DFT results

compound; symmetry; case; functional; remark; result
Cu₂LaNi; R3m; neutral Cu-on-Ni antisite, 32-atom cell; r²SCAN; -; density of states within about 0.4 eV of the Fermi level 0.555 states/eV per atom
CoSiZr; Pnma; Al-on-Si substitution, 1 in 8; SG4; -; density of states within about 0.4 eV of the Fermi level 0.716 states/eV per atom
Ta5Nb3C8; R-3m; -; optB86b-vdW; -; density of states within about 0.4 eV of the Fermi level 0.343 states/eV per atom
Hf₅Ru₄Zn; P4/mmm; neutral Hf vacancy defect (site 1 of 3), 40-atom cell; r2SCAN+SOC; -; density of states within about 0.4 eV of the Fermi level 0.322 states/eV per atom
IrLa₈Pt₅; I4̄; -; r²SCAN; -; density of states within about 0.4 eV of the Fermi level 0.858 states/eV per atom
Au₂PtZn; P4/mmm; neutral Zn-on-Pt antisite, 32-atom cell; HSE06; -; density of states within about 0.4 eV of the Fermi level 0.186 states/eV per atom
CoRh₇; Fm3̄m; Ni-on-Co substitution, 1 in 4; MS0; not the ground state; "density of states within about 0.4 eV of the Fermi level 1.065 states/eV per atom; spin polarisation near the Fermi level 3.55 %; net spin moment of the cell 11.34 μB; largest spin moment on one atom 2.267 μB"
Heusler HfPd₂Sn; Fm3̄m; -; BEEF-vdW; -; density of states within about 0.4 eV of the Fermi level 0.416 states/eV per atom
C11b PdTi₂; -; In-on-Ti substitution, 1 in 18; r2SCAN+D3(BJ)+SOC; -; density of states within about 0.4 eV of the Fermi level 0.764 states/eV per atom
C₅HfNb₃W; R3m; Zr-on-W substitution, 1 in 4; GGA-PBEsol; -; density of states within about 0.4 eV of the Fermi level 0.304 states/eV per atom
Sb₂TiV₅; P4̄m2; neutral H in an interstitial position, 32-atom cell; MGGAC; -; density of states within about 0.4 eV of the Fermi level 0.859 states/eV per atom
AuCaGaMgZn; C2; -; GGA-PBEsol; -; "density of states within about 0.4 eV of the Fermi level 0.456 states/eV per atom; energy of mixing from CaAuZn2Ga and CaAuMg2Ga in the I4mm structure -13.58 meV/atom"
CuRhSe₄; P2/m; Mn-on-Cu substitution, 1 in 4; r2SCAN+rVV10; -; "density of states within about 0.4 eV of the Fermi level 0.267 states/eV per atom; spin polarisation near the Fermi level 2.04 %; net spin moment of the cell 2.873 μB; largest spin moment on one atom 3.518 μB"
N₃Nb₂Ta; Imm2; O-on-N substitution (site 4 of 4), 1 in 12; HSE06; -; density of states within about 0.4 eV of the Fermi level 0.096 states/eV per atom
CrFe2Pt9; P4/mmm; neutral Cr-on-Pt antisite (site 2 of 4), 48-atom cell; GGA-PBEsol; not the ground state; "density of states within about 0.4 eV of the Fermi level 1.141 states/eV per atom; spin polarisation near the Fermi level -2.12 %; net spin moment of the cell 46.55 μB; largest spin moment on one atom 3.309 μB"
Ag₃Te; C2/m; -; GGA-PBEsol; -; density of states within about 0.4 eV of the Fermi level 0.240 states/eV per atom
Pt₂ScZn₃; P6/mmm; neutral Sc vacancy defect, 36-atom cell; GGA-PBEsol; -; density of states within about 0.4 eV of the Fermi level 0.477 states/eV per atom
Ge₂Ir₂LaMg; P3̄m1; -; r²SCAN; -; density of states within about 0.4 eV of the Fermi level 0.452 states/eV per atom
Au₂In₂Pd₃Sn; R3m; Pt-on-Pd substitution (next to 4 Au, 4 In and 3 Pd), 16.7% Pt; HSE06; -; density of states within about 0.4 eV of the Fermi level 0.287 states/eV per atom
InAlTe3; R3m; -; r2SCAN+rVV10; -; density of states within about 0.4 eV of the Fermi level 0.291 states/eV per atom
Au₃GaMg₄; P4/mmm; neutral Ga vacancy defect, 32-atom cell; HSE06; -; density of states within about 0.4 eV of the Fermi level 0.234 states/eV per atom
Al₄NbZr; F4̄3m; Sc-on-Zr substitution, 1 in 4; GGA-PBEsol; -; density of states within about 0.4 eV of the Fermi level 0.390 states/eV per atom
CMgNiRh₂; P4/mmm; -; optPBE-vdW; doubtful: the average over energy may be far from the value at the Fermi level itself, and can even change the other way; density of states within about 0.4 eV of the Fermi level 0.412 states/eV per atom
GeNiPd; P4/nmm; Au-on-Pd substitution, 12.5% Au; r²SCAN; -; density of states within about 0.4 eV of the Fermi level 0.294 states/eV per atom
Ga₄PtSr₂Zn₃; P4̄m2; neutral Sr vacancy defect, 30-atom cell; BEEF-vdW; -; density of states within about 0.4 eV of the Fermi level 0.436 states/eV per atom
GeHfY; P4/nmm; Sc-on-Hf substitution, 1 in 8; GGA-PBEsol; -; density of states within about 0.4 eV of the Fermi level 0.828 states/eV per atom
AgAl₆; R3̄m; -; GGA-PBEsol; -; density of states within about 0.4 eV of the Fermi level 0.343 states/eV per atom
C₈Hf₂Nb₃Ta₃; C2/m; -; optB86b-vdW; -; density of states within about 0.4 eV of the Fermi level 0.326 states/eV per atom
Al₂C₂Ti₃W; P3m1; neutral Al-on-C antisite (next to 6 Ti), 32-atom cell; r²SCAN; -; density of states within about 0.4 eV of the Fermi level 0.437 states/eV per atom
CrPt₆Y; P4/mmm; Au-on-Pt substitution (next to 8 Pt and 4 Y), 1 in 24; HSE06; -; "density of states within about 0.4 eV of the Fermi level 0.503 states/eV per atom; spin polarisation near the Fermi level 27.40 %; net spin moment of the cell 9.327 μB; largest spin moment on one atom 3.493 μB"
WMo9Ge6; C2; Nb substituting for Mo (6-fold site), 1 in 18; r²SCAN; -; density of states within about 0.4 eV of the Fermi level 0.621 states/eV per atom
HfN₄Ti₅Zr₂; Pmm2; Sn-on-Ti substitution (site 4 of 4), 1 in 15; r2SCAN+SOC; -; density of states within about 0.4 eV of the Fermi level 0.497 states/eV per atom